Computed values

zinc-blende GaAs in F-43m, As on Ga's site next to Cu on Ga's site, in its lowest form at each charge by HSE06 -> (+1/0) charge transition level above the VBM at -1.5% hydrostatic volume change 0.050 eV, (+1/0) charge transition level above the VBM at +1.5% hydrostatic volume change 0.059 eV, defect level (+1/0) above Ev with -2% biaxial strain in the (001) plane, in the energetically preferred orientation 0.038 eV, CTL (+1/0) from the valence band edge at -1% strain, [110] uniaxial loading, most favourable orientation 0.045 eV, CTL (+1/0) from the valence band edge at +1% strain, [110] uniaxial loading, most favourable orientation 0.039 eV
hafnium(IV) oxide (HfO2) in Pca21, No. 29, defect pair of Zr substituting for Hf and Mg substituting for Hf, charge-state-specific ground-state geometry by HSE06 (remark: its two charges lie on unlike sites or axes; not checked against measurements) -> (0/-2) charge transition level above the VBM at -1.5% hydrostatic volume change 1.388 eV, (0/-2) charge transition level above the VBM at +1.5% hydrostatic volume change 1.391 eV, (0/-2) charge transition level above the VBM at -2% biaxial strain in the (001) plane 1.413 eV, (0/-2) charge transition level above the VBM at +2% biaxial strain in the (001) plane 1.350 eV, defect level E(0/-2) − Ev, uniaxially stressed along [100] to -1% strain 1.400 eV, defect level E(0/-2) − Ev, uniaxially stressed along [100] to +1% strain 1.376 eV
disilicon dinitride oxide (Si2N2O) in Cmc21, No. 36, vanadium substituting for Si, charge-state-specific ground-state geometry by HSE06 (remark: the supercell may bias an open shell's anisotropy; not checked against measurements) -> (0/-1) charge transition level above the VBM at -1.5% hydrostatic volume change 3.350 eV, (0/-1) charge transition level above the VBM at +1.5% hydrostatic volume change 3.203 eV, (0/-1) charge transition level above the VBM at -2% biaxial strain in the (001) plane 3.474 eV, (0/-1) charge transition level above the VBM at +2% biaxial strain in the (001) plane 3.108 eV, defect level E(0/-1) − Ev, uniaxially stressed along [100] to -1% strain 3.319 eV, defect level E(0/-1) − Ev, uniaxially stressed along [100] to +1% strain 3.226 eV
wurtzite AlN in P63mc, Ti on Al's site next to Y on Al's site, in its lowest form at each charge by HSE06 (remark: not checked against measurements) -> (+1/0) charge transition level above the VBM at -1.5% hydrostatic volume change 3.574 eV, (+1/0) charge transition level above the VBM at +1.5% hydrostatic volume change 3.504 eV, (+1/0) charge transition level above the VBM at -2% biaxial strain in the (001) plane 3.892 eV, (+1/0) charge transition level above the VBM at +2% biaxial strain in the (001) plane 3.188 eV, CTL (+1/0) from the valence band edge at -1% strain, [100] uniaxial loading, most favourable orientation 3.607 eV, CTL (+1/0) from the valence band edge at +1% strain, [100] uniaxial loading, most favourable orientation 3.465 eV
germanium (Ge), defect pair of a lattice vacancy and a substitutional Ga atom, charge-state-specific ground-state geometry by HSE06 (remark: the spin is unsure) -> (0/-1) charge transition level above the VBM at -1.5% hydrostatic volume change 0.137 eV, (0/-1) charge transition level above the VBM at +1.5% hydrostatic volume change 0.142 eV, defect level (0/-1) above Ev with +2% biaxial strain in the (001) plane, in the energetically preferred orientation 0.021 eV, CTL (0/-1) from the valence band edge at -1% strain, [110] uniaxial loading, most favourable orientation 0.118 eV, CTL (0/-1) from the valence band edge at +1% strain, [110] uniaxial loading, most favourable orientation 0.119 eV
beta-trisilicon tetranitride, defect pair of C substituting for Si and Al substituting for Si, charge-state-specific ground-state geometry by HSE06 (remark: the pair may not be bound; the supercell may bias an open shell's anisotropy; its two charges lie on unlike sites or axes; not checked against measurements) -> (-1/-2) charge transition level above the VBM at -1.5% hydrostatic volume change 4.814 eV, (-1/-2) charge transition level above the VBM at +1.5% hydrostatic volume change 4.438 eV, (-1/-2) charge transition level above the VBM at -2% biaxial strain in the (001) plane 4.708 eV, (-1/-2) charge transition level above the VBM at +2% biaxial strain in the (001) plane 4.517 eV, CTL (-1/-2) from the valence band edge at -1% strain, [100] uniaxial loading, most favourable orientation 4.618 eV, CTL (-1/-2) from the valence band edge at +1% strain, [100] uniaxial loading, most favourable orientation 4.585 eV
zinc monoxide (ZnO), defect pair of interstitial Li and N substituting for O, charge-state-specific ground-state geometry by HSE06 (remark: not checked against measurements) -> (+1/0) charge transition level above the VBM at -1.5% hydrostatic volume change 0.812 eV, (+1/0) charge transition level above the VBM at +1.5% hydrostatic volume change 0.859 eV, (+1/0) charge transition level above the VBM at -2% biaxial strain in the (001) plane 0.787 eV, (+1/0) charge transition level above the VBM at +2% biaxial strain in the (001) plane 0.972 eV, CTL (+1/0) from the valence band edge at -1% strain, [100] uniaxial loading, most favourable orientation 0.796 eV, CTL (+1/0) from the valence band edge at +1% strain, [100] uniaxial loading, most favourable orientation 0.836 eV
α-aluminum(III) oxide, interstitial Rh, charge-state-specific ground-state geometry by HSE06 (remark: the supercell may bias an open shell's anisotropy; not checked against measurements) -> (+3/+2) charge transition level above the VBM at -1.5% hydrostatic volume change 3.319 eV, (+3/+2) charge transition level above the VBM at +1.5% hydrostatic volume change 3.393 eV, (+3/+2) charge transition level above the VBM at -2% biaxial strain in the (001) plane 3.461 eV, (+3/+2) charge transition level above the VBM at +2% biaxial strain in the (001) plane 3.047 eV, CTL (+3/+2) from the valence band edge at -1% strain, [100] uniaxial loading, most favourable orientation 3.358 eV, CTL (+3/+2) from the valence band edge at +1% strain, [100] uniaxial loading, most favourable orientation 3.273 eV
4H-carborundum in P63mc, No. 186, defect pair of vanadium substituting for Si and B substituting for C, charge-state-specific ground-state geometry by HSE06 (remark: the pair may not be bound; not checked against measurements) -> (-1/-2) charge transition level above the VBM at -1.5% hydrostatic volume change 2.947 eV, (-1/-2) charge transition level above the VBM at +1.5% hydrostatic volume change 2.834 eV, (-1/-2) charge transition level above the VBM at -2% biaxial strain in the (001) plane 2.966 eV, (-1/-2) charge transition level above the VBM at +2% biaxial strain in the (001) plane 2.642 eV, CTL (-1/-2) from the valence band edge at -1% strain, [100] uniaxial loading, most favourable orientation 2.864 eV, CTL (-1/-2) from the valence band edge at +1% strain, [100] uniaxial loading, most favourable orientation 2.829 eV
ordered Hf0.5Zr0.5O2 in Pc, No. 7, defect pair of Ta substituting for Hf and Ga substituting for Hf, atomically ordered alloy, global-minimum geometry for each charge state q by HSE06 (remark: the supercell may bias an open shell's anisotropy; not checked against measurements) -> (0/-1) charge transition level above the VBM at -1.5% hydrostatic volume change 5.006 eV, (0/-1) charge transition level above the VBM at +1.5% hydrostatic volume change 4.905 eV, (0/-1) charge transition level above the VBM at -2% biaxial strain in the (001) plane 4.999 eV, defect level E(0/-1) − Ev, uniaxially stressed along [100] to -1% strain 4.923 eV, defect level E(0/-1) − Ev, uniaxially stressed along [100] to +1% strain 4.980 eV
cubic scandium sesquioxide, defect pair of Zr substituting for Sc and N substituting for O, charge-state-specific ground-state geometry by HSE06 (remark: its two charges lie on unlike sites or axes; not checked against measurements) -> (0/-2) charge transition level above the VBM at -1.5% hydrostatic volume change 5.538 eV, (0/-2) charge transition level above the VBM at +1.5% hydrostatic volume change 5.429 eV, defect level (0/-2) above Ev with -2% biaxial strain in the (001) plane, in the energetically preferred orientation 5.504 eV, defect level (0/-2) above Ev with +2% biaxial strain in the (001) plane, in the energetically preferred orientation 5.316 eV, CTL (0/-2) from the valence band edge at -1% strain, [110] uniaxial loading, most favourable orientation 5.472 eV, CTL (0/-2) from the valence band edge at +1% strain, [110] uniaxial loading, most favourable orientation 5.440 eV
magnesium monoxide (MgO), vanadium substituting for Mg, charge-state-specific ground-state geometry by HSE06 (remark: the supercell may bias an open shell's anisotropy; not checked against measurements) -> (+1/0) charge transition level above the VBM at -1.5% hydrostatic volume change 3.739 eV, (+1/0) charge transition level above the VBM at +1.5% hydrostatic volume change 3.694 eV, defect level (+1/0) above Ev with -2% biaxial strain in the (001) plane, in the energetically preferred orientation 3.737 eV, defect level (+1/0) above Ev with +2% biaxial strain in the (001) plane, in the energetically preferred orientation 3.666 eV, CTL (+1/0) from the valence band edge at -1% strain, [110] uniaxial loading, most favourable orientation 3.695 eV, CTL (+1/0) from the valence band edge at +1% strain, [110] uniaxial loading, most favourable orientation 3.661 eV
gallium mononitride (GaN), defect pair of In substituting for Ga and F substituting for N, charge-state-specific ground-state geometry by HSE06 (remark: not checked against measurements) -> (+2/0) charge transition level above the VBM at -1.5% hydrostatic volume change 2.347 eV, (+2/0) charge transition level above the VBM at +1.5% hydrostatic volume change 2.383 eV, (+2/0) charge transition level above the VBM at -2% biaxial strain in the (001) plane 2.161 eV, (+2/0) charge transition level above the VBM at +2% biaxial strain in the (001) plane 2.362 eV, CTL (+2/0) from the valence band edge at -1% strain, [100] uniaxial loading, most favourable orientation 2.273 eV, CTL (+2/0) from the valence band edge at +1% strain, [100] uniaxial loading, most favourable orientation 2.347 eV
β-Ga2O3 in C2/m, Hf on Ga's site next to a vacancy of Ga, in its lowest form at each charge by HSE06 (remark: the supercell may bias an open shell's anisotropy; its two charges lie on unlike sites or axes; not checked against measurements) -> (0/-2) charge transition level above the VBM at -1.5% hydrostatic volume change 1.877 eV, (0/-2) charge transition level above the VBM at +1.5% hydrostatic volume change 1.797 eV, (0/-2) charge transition level above the VBM at -2% biaxial strain in the (001) plane 1.841 eV, (0/-2) charge transition level above the VBM at +2% biaxial strain in the (001) plane 1.664 eV, defect level E(0/-2) − Ev, uniaxially stressed along [100] to -1% strain 1.865 eV, defect level E(0/-2) − Ev, uniaxially stressed along [100] to +1% strain 1.799 eV
indium monophosphide (InP), defect pair of Sn substituting for In and antisite P on the In sublattice, charge-state-specific ground-state geometry by HSE06 (remark: the pair may not be bound) -> (+2/+1) charge transition level above the VBM at -1.5% hydrostatic volume change 0.645 eV, (+2/+1) charge transition level above the VBM at +1.5% hydrostatic volume change 0.679 eV, defect level (+2/+1) above Ev with -2% biaxial strain in the (001) plane, in the energetically preferred orientation 0.580 eV, defect level (+2/+1) above Ev with +2% biaxial strain in the (001) plane, in the energetically preferred orientation 0.570 eV, CTL (+2/+1) from the valence band edge at -1% strain, [110] uniaxial loading, most favourable orientation 0.605 eV, CTL (+2/+1) from the valence band edge at +1% strain, [110] uniaxial loading, most favourable orientation 0.640 eV
zinc-blende GaP in F-43m, Cd on Ga's site next to Zn on Ga's site, in its lowest form at each charge by HSE06 (remark: the pair may not be bound; not checked against measurements) -> (-1/-2) charge transition level above the VBM at -1.5% hydrostatic volume change 0.510 eV, (-1/-2) charge transition level above the VBM at +1.5% hydrostatic volume change 0.501 eV, defect level (-1/-2) above Ev with -2% biaxial strain in the (001) plane, in the energetically preferred orientation 0.510 eV, defect level (-1/-2) above Ev with +2% biaxial strain in the (001) plane, in the energetically preferred orientation 0.407 eV, CTL (-1/-2) from the valence band edge at -1% strain, [110] uniaxial loading, most favourable orientation 0.503 eV, CTL (-1/-2) from the valence band edge at +1% strain, [110] uniaxial loading, most favourable orientation 0.487 eV
calcium difluoride (CaF2) in Fm-3m, No. 225, defect pair of Na substituting for Ca and Na substituting for Ca, charge-state-specific ground-state geometry by HSE06 (remark: the spin is unsure; the supercell may bias an open shell's anisotropy; not checked against measurements) -> (0/-1) charge transition level above the VBM at -1.5% hydrostatic volume change 1.316 eV, (0/-1) charge transition level above the VBM at +1.5% hydrostatic volume change 1.326 eV, defect level (0/-1) above Ev with -2% biaxial strain in the (001) plane, in the energetically preferred orientation 1.286 eV, defect level (0/-1) above Ev with +2% biaxial strain in the (001) plane, in the energetically preferred orientation 1.252 eV, CTL (0/-1) from the valence band edge at -1% strain, [110] uniaxial loading, most favourable orientation 1.316 eV, CTL (0/-1) from the valence band edge at +1% strain, [110] uniaxial loading, most favourable orientation 1.320 eV
alpha-quartz SiO2 in P3221, Zr on Si's site next to interstitial Cu, in its lowest form at each charge by HSE06 (remark: the supercell may bias an open shell's anisotropy; not checked against measurements) -> (+2/+1) charge transition level above the VBM at -1.5% hydrostatic volume change 1.504 eV, (+2/+1) charge transition level above the VBM at +1.5% hydrostatic volume change 1.412 eV, (+2/+1) charge transition level above the VBM at -2% biaxial strain in the (001) plane 1.527 eV, (+2/+1) charge transition level above the VBM at +2% biaxial strain in the (001) plane 1.373 eV, CTL (+2/+1) from the valence band edge at -1% strain, [100] uniaxial loading, most favourable orientation 1.483 eV, CTL (+2/+1) from the valence band edge at +1% strain, [100] uniaxial loading, most favourable orientation 1.477 eV
rutile GeO2 in P42/mnm, Si on Ge's site next to a vacancy of O, in its lowest form at each charge by HSE06 (remark: not checked against measurements) -> (+2/0) charge transition level above the VBM at -1.5% hydrostatic volume change 2.709 eV, (+2/0) charge transition level above the VBM at +1.5% hydrostatic volume change 2.721 eV, (+2/0) charge transition level above the VBM at -2% biaxial strain in the (001) plane 2.849 eV, (+2/0) charge transition level above the VBM at +2% biaxial strain in the (001) plane 2.629 eV, defect level E(+2/0) − Ev, uniaxially stressed along [100] to -1% strain 2.737 eV, defect level E(+2/0) − Ev, uniaxially stressed along [100] to +1% strain 2.705 eV
monoclinic zirconium(IV) oxide in P21/c, No. 14, defect pair of Ta substituting for Zr and Al substituting for Zr, charge-state-specific ground-state geometry by HSE06 (remark: the supercell may bias an open shell's anisotropy; its two charges lie on unlike sites or axes; not checked against measurements) -> (0/-1) charge transition level above the VBM at -1.5% hydrostatic volume change 4.885 eV, (0/-1) charge transition level above the VBM at +1.5% hydrostatic volume change 4.820 eV, (0/-1) charge transition level above the VBM at -2% biaxial strain in the (001) plane 4.979 eV, (0/-1) charge transition level above the VBM at +2% biaxial strain in the (001) plane 4.786 eV, defect level E(0/-1) − Ev, uniaxially stressed along [100] to -1% strain 4.895 eV, defect level E(0/-1) − Ev, uniaxially stressed along [100] to +1% strain 4.793 eV
bixbyite yttrium sesquioxide, defect pair of Si substituting for Y and N substituting for O, charge-state-specific ground-state geometry by HSE06 (remark: the supercell may bias an open shell's anisotropy; not checked against measurements) -> (+1/0) charge transition level above the VBM at -1.5% hydrostatic volume change 2.301 eV, (+1/0) charge transition level above the VBM at +1.5% hydrostatic volume change 2.356 eV, defect level (+1/0) above Ev with -2% biaxial strain in the (001) plane, in the energetically preferred orientation 2.295 eV, defect level (+1/0) above Ev with +2% biaxial strain in the (001) plane, in the energetically preferred orientation 2.283 eV, CTL (+1/0) from the valence band edge at -1% strain, [110] uniaxial loading, most favourable orientation 2.331 eV, CTL (+1/0) from the valence band edge at +1% strain, [110] uniaxial loading, most favourable orientation 2.323 eV